When TiFe5 (F-43m) (at 5 GPa) is calculated with r2SCAN+rVV10 (remark: doubtful), the magnetic moment per atom is 1.92 μB per atom.
We ran PBEsol on YScO2 (R-3m, #166) and found that its lowest zone-center optical phonon frequency (negative if imaginary) is 91.10 1/cm.